Q: What does HSE06 give for the (001) TiTaGe surface [I4/mmm, No. 139] (slab thickness = 14.1 Å)?
A: The DOS near E$_F$ (about ±0.2 eV) is 0.372 states/eV per atom.